Simulation summary

free-standing (-111) slab of monoclinic (P21/c) Hf$_{0.5}$Zr$_{0.5}$O$_{2}$ with 6 cation layers, Hf and Zr in alternate planes, with 2 H2O taken up on each face, doped with 2 Y for Hf and 1 O vacancy per 44 Å² cell, dopants in the middle layers
functional: r2SCAN on r2SCAN+rVV10 geometries
remark: not checked against measurements
doping reaction energy (reactant: bixbyite Y$_{2}$O$_{3}$, by-product: monoclinic HfO$_{2}$): 0.724 eV per Y

Au_5 on W(110)-(2×1)-O (0.5 ML, threefold hollow sites), most stable cluster geometry obtained, surface reaction not included
functional: RPBE
remark: the same calculation in r2SCAN+rVV10 missed its lab check; a larger cell may hold a lower, longer shape
cluster binding energy per atom vs. separated adatoms on the surface (positive = bound): -0.03 eV
binding energy of one atom to the rest of the adsorbed cluster, relative to an isolated adatom (positive if bound): -0.18 eV
energy per atom relative to the bulk metal: 0.11 eV
cohesive energy per atom of the adsorbed cluster, including its bonding to the surface, vs. free atoms (positive = bound): 2.35 eV
E_3 + E_2 − E$_{N}$ (adsorbed clusters, N the total number of atoms): -0.39 eV

amorphous multicomponent oxide with In, Ga and Zn cations in a mole ratio of 1:4:1, O atom (neighbours Ga at 1.82 Å (which has 4 O), In at 2.11 Å (5 O), In at 2.35 Å (5 O); 2.78 Å from the defect) at interstitial H (charge -1; as H on metal; nearest metals Ga at 1.6 Å, Ga at 2.1 Å, In at 3.1 Å, Ga at 3.3 Å and Ga at 3.4 Å)
functional: r²SCAN
remark: such values missed their lab check; a learned potential made the glass; usually not the lowest form at this charge; includes a lasting rearrangement of the glass
¹⁷O quadrupolar coupling constant C_Q: 5.10 MHz
electric field gradient asymmetry parameter: 0.53

amorphous multicomponent oxide with In, Ga and Zn cations in a mole ratio of 1:2:1, O atom (bonded to 2 In, 1 Ga and 1 Zn; to 1 In, 1 Ga and 1 Zn without the defect; 2.86 Å from the defect) at interstitial H (charge -1; as a hydroxyl; nearest metals Zn at 2.3 Å, Zn at 2.4 Å, Zn at 2.6 Å, Ga at 2.8 Å and Ga at 3.5 Å)
functional: LAK on r2SCAN geometries
remark: such values missed their lab check; a learned potential made the glass; metals trap two of the electrons, and in HSE06 such forms are almost never as stable as charge +1; includes a lasting rearrangement of the glass
¹⁷O quadrupolar coupling constant C_Q: 3.14 MHz

dissociation of adsorbed Al(CH$_{3}$)$_{3}$ into adsorbed Al(CH$_{3}$)$_{2}$ and CH$_{3}$ on the Al/Rh-terminated RhAl(110) surface already bearing 7.9 CH$_{3}$ per nm², 1.01 nm² surface supercell
functional: optB88-vdW//rev-vdW-DF2
remark: the same calculation in rev-vdW-DF2 missed its lab check on clean surfaces' barriers; the barrier may be too high, as the path starts above the reactants' lowest state; it binds differently on the clean surface; the clean surface's value is doubtful
E$_{TS}$(covered) − E$_{TS}$(clean), both relative to the gas phase: 2.57 eV

gaseous TaHF2, name: difluorohydridotantalum
functional: binary-encounter-Bethe (BEB) theory on G0W0 levels//ωB97X-D3(BJ)
remark: not checked against measurements; a ground state's spin is unsure
70 eV total electron ionisation (EI) cross-section: 7.72 Å²
100 eV total electron ionisation (EI) cross-section: 7.75 Å²
200 eV total electron ionisation (EI) cross-section: 6.54 Å²
500 eV total electron ionisation (EI) cross-section: 4.08 Å²
1000 eV total electron ionisation (EI) cross-section: 2.54 Å²

outward diffusion of sulfur at the ε-TaN(10-11) surface with N termination, 1.2 S/nm², subsurface (2.15–4.3 Å) → surface, most stable sites
functional: RPBE on rescaled rev-vdW-DF2 geometries
remark: not checked against measurements; the saddle leads to a state with a displaced host atom; not the effective barrier, as the route passes a lower minimum that would trap the atom
saddle-point energy relative to the initial site, ZPE not included: 0.53 eV

C_O + H near the interface of amorphous Al$_{2}$O$_{3}$ on amorphous InGaZnO$_{4}$, a-InGaZnO$_{4}$ side of interface 1, d = 1.2 Å
functional: TASK
remark: one site in one model; a metastable level in HSE06; the glass itself may hold the carrier; the passivant doesn't stay bonded at the defect; includes a wider rearrangement of the stack; an unsure charge correction; its depth differs with its charge; the same calculation in HSE06 missed its lab check
Fermi level above the amorphous InGaZnO$_{4}$ VBM at which charge states +7 and +6 have equal formation energy: 2.39 eV

dimerized Ge(100)-(2×1) with one terminal Ge-H bond per dimer atom, etch step (*Ge)2(*GeH)Ge• + COF2(g) → (*Ge)2(*GeH)GeF + COF(g) (the dangling bond taking F from COF2), 1.28 nm² supercell
functional: r2SCAN+rVV10
remark: this method missed its lab check on barriers; semilocal DFT tends to lower or remove radicals' barriers
activation energy E$_{a}$ with respect to the adsorbed reactant state: 1.20 eV
E$_{TS}$ (relative to separated reactants): 0.97 eV
reverse barrier from the adsorbed products: 0.84 eV
overall E$_{a}$ (max. rise from any state to a later one, incl. desorption): 1.20 eV

2L MoSSe (SMoSe–SeMoS, AbA BcB stacking), compressed along the stacking direction at 1 GPa, stacking written bottom first, anions in caps
functional: HSE06 on r2SCAN+rVV10 geometries
remark: not checked against measurements
energy spacing between the highest and second-highest valence bands at K: 56 meV
average electrostatic potential at the top-layer atoms relative to the bottom-layer atoms: -44.3 mV

amorphous ternary oxide containing indium and gallium in a mole ratio of 1 to 5, H atom (neighbours In at 1.68 Å (which has 4 O), Ga at 2.13 Å (3 O); nearest O at 2.42 and 2.48 Å) at an O vacancy holding one H (charge -1; as H on metal; the missing O was bonded to 1 In and 2 Ga; nearest metals Ga at 1.4 Å, Ga at 1.6 Å, In at 2.4 Å, Ga at 2.9 Å and Ga at 3.4 Å)
functional: LAK on r2SCAN geometries
remark: such values missed their lab check, which had only other elements; a learned potential made the glass; metals trap two of the electrons, and in HSE06 such forms are almost never as stable as charge +1
²H quadrupolar coupling constant (C_Q): 0.077 MHz
electric field gradient asymmetry parameter: 0.18

Mo(PhMe) adsorbed on Mo(110) precovered with 9.1 O per nm², 1.75 nm² cell
functional: optB88-vdW//rev-vdW-DF2
remark: the same calculation in rev-vdW-DF2 missed its lab check on clean surfaces
formation energy E$_{f}$ with respect to solid molybdenum and gaseous CH$_{4}$ and H$_{2}$: 5.93 eV

hydroxylated wurtzite ZnO(0001), with 5.6 bridging OH per nm², surface O atom (bonded to 2 H and Zn; donating 2 H bonds to O; 0.6 Å above the adsorbate-free surface's top heavy atom) beside reacted HCOOH (split into OH (on Zn) and CHO (on O and Zn)), coverage 0.92 per nm²
functional: HSE06 ΔSCF on r2SCAN+rVV10 geometries
remark: the slab has an unscreened polarization field; the slab's own field lowers the top's lines by roughly 0.2 eV against the substrate's; other products may be lower
binding energy E$_{b}$ of the oxygen 1s level with respect to the vacuum level of the surface without adsorbates (calibrated to one measured line): 536.26 eV
O 1s binding energy shift relative to the substrate peak: 3.15 eV

orthorhombic (Pca2_1) Hf$_{0.5}$Zr$_{0.5}$O$_{2}$(001) ferroelectric capacitor with Mo(110) electrodes at zero bias, 8 cation planes thick, ordered alloy, bcc Mo strained to fit the film, single domain, polarization counted from cubic fluorite, with In in place of all the outermost cations and 1/2 O removed for each outermost cation at its top interface, polarized toward the top interface, at the interface that the polarization points away from
functional: r2SCAN+rVV10
remark: not checked against measurements; an interface reacted
d$_{int}$ (last cation plane of the film to first plane of the electrode): 2.81 Å
electrode rumpling (first atomic layer): 0.28 Å
net Bader charge on the half of the electrode adjacent to the interface: 3.16 e/nm²
avg. Bader charge, outermost film O: -1.24 e
furthest extent of the film's oxygen beyond its last cation layer towards the electrode: 1.49 Å

silicon (Si), substitutional Ga atom next to a substitutional Au atom, μ$_{tot}$(q = +1) = 1 μB, μ$_{tot}$(q = 0) = 2 μB
functional: DD-r2SCAN
remark: the spin is unsure
(+1/0) defect level above the top of the valence band: 0.18 eV
(+1/0) defect level below the bottom of the conduction band: 0.97 eV

reaction Al(CH3)2(Cp)* → Al(CH3)(Cp)* + CH3* on Al-terminated Ni2Al3(10-11)
functional: harmonic transition-state theory on r2SCAN+rVV10//rev-vdW-DF2
remark: the same calculation in rev-vdW-DF2 missed its lab check on barriers; an adsorbate's ring lies on the surface, and has nearly left its metal
lg(k$_{fwd}$/s⁻¹) at 200 °C: 8.8
lg(k$_{fwd}$/s⁻¹) at 300 °C: 9.8
lg(k$_{fwd}$/s⁻¹) at 400 °C: 10.6

substitutional Zr on the Ru site in amorphous Ru$_{70}$Ta$_{30}$, mean of the per-site values
functional: r²SCAN
remark: this method missed its lab check; a learned potential made the glass; some hops differ from the host atom's; only 2 sites gave a value; sites were chosen for an easy hop of the host's atom
E$_{a}$(vacancy hop) − E$_{a}$(Ru self-hop), from barrier difference minus vacancy binding: -1.38 eV

the reaction Cu(P(CH3)3)(acac)* → Cu(CH3C(O)CHC(CH2)O)(P(CH3)3)* + H* on Al-terminated θ-CuAl2(001) precovered with 5.5 C2H5 per nm², 1.83 nm² cell, acac: acetylacetonate
functional: r2SCAN+rVV10//rev-vdW-DF2
remark: the same calculation in rev-vdW-DF2 missed its lab check on clean surfaces' barriers; the surface itself rearranges; an adsorbed state may be short-lived; it may split as it lands; the layer rearranges into a higher form than its reference, and a lower one may exist
forward barrier E$_{a}$,fwd, referenced to the adsorbed reactant: 1.03 eV

free-standing (111) slab of monoclinic (P21/c) HfO$_{2}$ with 6 cation layers, bare, 1 Si_Hf per 49 Å² cell, dopants in the second cation layer
functional: one-shot HSE06 on r2SCAN+rVV10 orbitals and geometries
remark: not checked against measurements
Si substitution energy referenced to α-cristobalite (taken up) and monoclinic HfO$_{2}$ (given off): 1.646 eV per Si

NH$_{2}$NH(ads) on Ru(0001) (1.9 CH3C5H4/nm² preadsorbed), 1.59 nm² surface supercell
functional: rev-vdW-DF2
remark: this method missed its lab check on clean surfaces
formation energy relative to NH$_{3}$(g) and H$_{2}$(g): 0.44 eV

alpha-alumina (R-3c), Zn on the Al site next to Zn on the Al site, lowest-energy configuration for each charge state
functional: HSE
remark: the supercell may bias an open shell's anisotropy; not checked against measurements
change in defect formation energy at -1.5% volumetric strain under hydrostatic deformation, charge state 0: 244 meV
change in defect formation energy at +1.5% volumetric strain under hydrostatic deformation, charge state 0: -248 meV
change in defect formation energy at -2% biaxial strain in the (001) plane for charge state 0: 475 meV
change in defect formation energy at +2% biaxial strain in the (001) plane for charge state 0: -557 meV
formation enthalpy change of the defect in charge state 0 with uniaxial loading along [100] to -1% strain, preferred orientation: 69 meV
formation enthalpy change of the defect in charge state 0 with uniaxial loading along [100] to +1% strain, preferred orientation: -110 meV

the reactant complex of the gas-phase abstraction Ru(EtCp)(dmpd) + F → Ru(CH3C(CH2)CHC(CH2)CH2)(EtCp) + HF, doublet; dmpd: 2,4-dimethylpentadienyl
functional: ωB97M-V//ωB97X-D3(BJ)
remark: not checked against measurements
enthalpy relative to the separated reactants at 298 K: -234.3 kJ mol⁻¹

amorphous ternary oxide containing gallium and zinc in a mole ratio of 1 to 1, O atom (bonded to 1 Ga and 3 Zn; 3.14 Å from the defect) at interstitial H (charge -1; as a hydroxyl; nearest metals Ga at 2.4 Å, Zn at 2.5 Å, Zn at 2.5 Å, Ga at 2.8 Å and Ga at 3.0 Å)
functional: HSE06 on r2SCAN geometries
remark: such values missed their lab check; a learned potential made the glass; metals trap two of the electrons
¹⁷O quadrupolar coupling constant C_Q: 4.28 MHz

metathesis reaction WO$_{2}$Cl$_{2}$ + Ga(CH$_{3}$)$_{3}$ → WO$_{2}$(CH$_{3}$)Cl + Ga(CH$_{3}$)$_{2}$Cl in the gas phase
functional: r2SCAN-D4//ωB97X-D3(BJ)
remark: not checked against measurements; DFT didn't confirm the whole path; part of the path wasn't followed, so the barrier may be higher
activation enthalpy ΔH‡ at 298 K relative to separated reactants (singlet pathway): -7.3 kJ mol⁻¹